DFT results

formula & symmetry & case & functional & remark & result \\
\hline
amorphous InGaZnO4 of low density (4.75 g/cm³) & - & O atom (bonded to 2 In and 1 Ga; 2.75 Å from the defect) at interstitial H (charge -1; as H on metal; nearest metals In at 1.8 Å, Ga at 2.7 Å, Zn at 2.8 Å, Ga at 3.1 Å and In at 3.3 Å) & LAK on r2SCAN geometries & such values missed their lab check; a learned potential made the glass; usually not the lowest form at this charge & NQCC C_Q for ¹⁷O 4.51 MHz \\
H-terminated Si(100)-(2×1) (one H per dimer atom) & - & etch step H2O2(g) → OH (on the site's neighbour Si) + OH (on the site's own Si), with the surface's Si-Si parted (the first reaction of H2O2 near the Si-O back bond of (*O)2(*SiH)SiH; O inserted in two of its back bonds), 1.18 nm² cell & r2SCAN+rVV10 & not checked against measurements & energy change on adsorption of the intact reactant (negative if bound) -0.34 eV; energy change on forming the product from the separated reactants -6.04 eV \\
the aqueous cleavage of the Sn-O bond of Sn(OH)3-OZn(OH)(H2O)2 (a cluster model of an oxide of In, Ga, Zn or Sn, such as IGZO or ITO) by H3PO4 & - & 3 further explicit waters, etchant at 1 mol/L, a path on which the metal first binds the new group & PBE0-D3(BJ)/SMD//B3LYP-D4 & this method missed its lab check; the change with temperature is unreliable; the metal has fewer neighbors than in many solids, so may react far more easily than its film; the metal may hold too few waters; ωB97M-V's barriers on metals are below measured ones; forms with a further bridge, which can be much lower, were left out & log10 of the Eyring rate constant per bond (s⁻¹) at 80 °C and 1 M etchant 4.8; log10 of the Eyring rate constant per bond (s⁻¹) at 160 °C and 1 M etchant 6.0 \\
OH-terminated m-HfO₂(1̄11) (terminal OH: 2.3 nm⁻², bridging OH: 2.3 nm⁻²) & - & surface Hf atom (bonded to 6 O, and to Cl of the adsorbate; 1.8 Å below the adsorbate-free surface's top heavy atom; one of 3 alike) beside reacted ZrCl4 (split into Cl3Zr (on Hf and O) and Cl (on Hf)), coverage 0.76 per nm² & PBEsol ΔSCF on r2SCAN+rVV10 geometries & its lab check passed, but had no case like this; other products may be lower; less sure for a transition metal in a compound & XPS chemical shift of Hf 4f7/2 from the substrate component 0.08 eV \\
adsorbate-free Ir (111) facet & - & C atom (in C2H5Zn; bonded to 2 H, C and Zn) of reacted ZnEt2 (split into C2H5Zn (on Ir) and C2H5 (on Ir)), coverage 0.98 per nm² & PBEsol ΔSCF on r2SCAN+rVV10 geometries & not checked against measurements; other products may be lower & core-level C 1s binding-energy shift (relative to C bonded to 2 H, C and Zn in gaseous ZnEt2, after adding the adsorbate-free surface's work function) -1.06 eV \\
cubic BN & - & tantalum at the boron position (Ta_B) & HSE06 hybrid DFT & spin-orbit coupling matters here, and is left out; less sure for a partly filled d or f shell; the host's gap may be too narrow & trap level Et − Ev (+1/+2) 2.45 eV; trap depth Ec − Et (+1/+2) 3.34 eV; trap level Et − Ev (0/+1) 3.93 eV; trap depth Ec − Et (0/+1) 1.86 eV \\
bare Cu(111) & - & Sn atom (in ClSn; bonded to Cl, and to 3 Cu of the surface) of reacted SnCl4 (split into Cl2Sn (on Cu) and 2 × Cl (on Cu)), coverage 1.14 per nm² & r2SCAN on r2SCAN+rVV10 geometries & other products may be lower & ground-state partial charge on Sn from Bader analysis 0.80 e; atoms-in-molecules (AIM) charge on Sn with the core vacancy present and its charge counted 0.60 e; increase in the adsorbate's Bader electron population with the core hole (an overestimate of the charge transfer) 1.14 \\
SiGe (F-43m) with P on 3.12% of the Ge sites (7.3×10²⁰ cm⁻³) & - & ordered alloy, periodic array of neutral dopants, at the undoped r2SCAN lattice, no spin-orbit coupling & LAK on r2SCAN geometries & not checked against measurements & height of the L valley above the bottom of the conduction band in the pure host 0.451 eV; change in L-valley energy upon doping, measured from the conduction band edge 0.009 eV \\
NH2NH adsorbed on Mo(110) precovered with 5.3 Br per nm² & - & 1.12 nm² cell & rev-vdW-DF2 & the layer rearranges into a higher form than its reference, and a lower one may exist & q_ads (Bader) -0.47 e; Δφ on adsorption -0.45 eV; harmonic ν_max of the adsorbate 3330 cm-1 \\
the reaction CH3C(C)CHC(C)CH3* → CH3C(C)CH* + CH3CC* on Ru(0001) precovered with 2.0 CN per nm² & - & 1.02 nm² cell & optB88-vdW//rev-vdW-DF2 & the same calculation in rev-vdW-DF2 missed its lab check on clean surfaces' barriers & intrinsic activation energy of the surface step, from the adsorbed reactant 1.54 eV; reverse Ea relative to isolated adsorbed products 0.94 eV; transition-state energy relative to that on the clean surface, both referenced to the gas phase 0.00 eV \\
adsorbate layer of SiH on NiSi₂(111) with Si termination & - & 1.15 nm² cell & rev-vdW-DF2 & at best metastable in rev-vdW-DF2 & WF at 11.3 per nm² 4.30 eV; average Bader charge per adsorbate at a coverage of 11.3 nm⁻² 0.05 e \\
hydroxylated m-ZrO₂(1̄11) with 4.5 bridging OH/nm² & - & MoCl5 adsorbed on a full inhibitor layer of acetylacetone (enol) (bound by Hacac + OH* → C5H7O2* + H2O; 3.0 per nm²), 1.33 nm² cell & HSE06-D3(BJ)//r2SCAN+rVV10 & not checked against measurements; includes a rearrangement of the surface; the adsorbed precursor is ionized, so this holds only at about one per cell & energy change on adsorption of the intact molecule (negative if bound) -0.69 eV \\
Ru on free-standing pristine 1L h-BN under +4% biaxial strain (tensile) & - & at the transition state for passing through & r2SCAN+rVV10 & - & sheet deformation energy 9.88 eV \\
Rh & Fm-3m & Ag on Rh's site next to a vacancy of Rh, in the lowest form on its migration path & DFT (PBEsol) & this method missed its lab check & minimum principal component of the elastic dipole tensor (positive = expansive) -4.6 eV; middle principal value of the elastic dipole tensor Pij (positive = expands the crystal) -3.2 eV; largest principal value of the elastic dipole tensor (positive for lattice expansion) -2.3 eV \\
F in place of one Co atom in the top plane of the ferromagnetic Co(0001) surface & - & F relaxes off the site & rev-vdW-DF2 & - & h_F above the clean-surface top atomic plane 1.39 Å; F offset from the lattice site 2.07 Å; distance between F and the closest Co atom 1.95 Å; partial charge on F from Bader analysis -0.66 e; change in the slab's magnetic moment -0.9 μB; maximum atomic displacement d_max in the host 0.07 Å \\
P21/c HfO₂ with 12.5% of the cations replaced by Y, charge-balanced by O vacancies at 3.12% site concentration & - & clamped to the polar phase's (111) plane at +2% biaxial strain, in its own lowest orientation, one quasi-random Hf28Y4O62 cell & DFT (PBEsol) & not checked against measurements & shortest edge length of the pseudo-cubic unit cell 4.994 Å; intermediate axis length of the pseudocubic unit cell 5.131 Å; largest pseudocubic lattice parameter 5.317 Å \\
vitreous ZrSiO₄ & - & reaction Si-O + H2O → Si-OH + H-O of one molecule with one Si-O bond, at one 1.67 Å bond picked for a low transition state, with the attacked Si bonded to 4 O, and the leaving O to 1 Si and 2 Zr at angles of 98° and 105° to the bond & transition-state theory on r2SCAN+rVV10 & not checked against measurements; a learned potential made the glass; other bonds change too; the search is unsure in glasses with a metal; includes the molecule's move from another atom, where it may react more easily; rough, as the saddle's unstable mode wasn't resolved; no tunnelling or back reaction & log10 of the rate constant in s⁻¹ from the pre-reaction complex at 400 °C 7.8; log10 of the rate constant in s⁻¹ from the pre-reaction complex at 900 °C 10.0 \\
zincblende GaP & - & P vacancy, charge +1, no free-carrier scattering, 1e20 defects/cm³ & PBEsol (partly with r2SCAN force constants) + T-matrix and Boltzmann transport & the same calculation in r2SCAN missed its lab check on dopants that give free carriers; the defect's scattering is probably a little low; a lower structure may have been missed; this charge state may not be the stable one; rough, as an atom is too loosely held to be harmonic & relative reduction in κph (300 K) 79 %; additional thermal resistivity at 300 K 40 m K/kW \\
amorphous SiO₂ with 4.1×10¹⁴ OH/cm² & - & reaction O-H* + HfCp(NMe2)3 → O-Hf(C5H5)(NMe2)2* + HNMe2 (HfCp(NMe2)3 = (cyclopentadienyl)tris(dimethylamido)hafnium) at a full inhibitor layer of pivalic acid (bound by tBuCOOH + OH* → C5H9O2* + H2O; 2.8 per nm²), less one molecule per cell,, 1.45 nm² cell & rev-vdW-DF2//r2SCAN+rVV10 & not checked against measurements; one patch of a glass that a learned potential made; the separated products may be too high; the slab has a lower form & reaction energy from the separated reactants to the separated products -0.57 eV \\
wurtzite CoO(0001) with 5.7 bridging OH per nm² (a model of cobalt's native oxide) & - & reaction O-H* + Hf(OiPr)4 → O-Hf(OiPr)3* + iPrOH (Hf(OiPr)4 = tetraisopropoxohafnium), 1.40 nm² cell, gas at 10 Pa & transition-state theory on HSE06-D3(BJ)//r2SCAN+rVV10 & r2SCAN+rVV10 missed its lab check on sticking probabilities & common logarithm of the rate coefficient for the reverse process (per second) at 250 °C 12.8; decadic logarithm of the reaction probability per incident molecule at 250 °C 0.0 \\
GaMe3 adsorbed on amorphous Al2O3 with 7.2 OH per nm² & - & coverage 0.90 per nm², intact & HSE06-D3//r2SCAN+rVV10 & not checked against measurements; one small patch, and a learned potential made the glass; the surface is metastable, as it has a lower form; a bond of the surface opens & adsorption energy (negative if bound) -1.38 eV \\
4H-SiC(0001), with one H on each top Si atom, after adsorbing 6.1 H per nm² & - & 0.98 nm² cell & r2SCAN+rVV10 & a rebuilt layer, which a real surface needn't reach; on the hexagonally stacked one of this polytype's two terraces & ⟨q_Bader⟩ before modification, lifted surface C bonded to 2 added H -2.89 e; mean Bader charge of lifted surface C bonded to 2 H from the added atoms, after modification -0.77 e \\
atomic N adsorbed on TiN(111), with a full layer of O in the places of the next N & - & coverage 1.08 per nm² & r2SCAN+rVV10 & an idealized termination; a bond of the surface opens & E_def,surf 4.41 eV; E_int between the deformed adsorbate and surface -6.27 eV; ΔEc,nl on adsorption (nonlocal dispersion term) 0.03 eV; ZPE change on adsorption 0.11 eV; highest-frequency harmonic mode of the adsorbate 1085 cm-1 \\
hexagonal GaN & - & fluorine–magnesium complex (Fᵢ–Mg_Ga), in its lowest form at each charge & HSE06 hybrid DFT & not checked against measurements & lowest principal value of the elastic dipole tensor for q = -2, EF = E_VBM (positive = expansive) 12.6 eV; middle principal elastic dipole moment at charge -2, Fermi level at VBM (sign convention: positive expands the crystal) 13.4 eV; largest eigenvalue of the defect force-dipole tensor at charge -2, with the Fermi level at the valence band edge (positive when the defect expands the lattice) 17.7 eV \\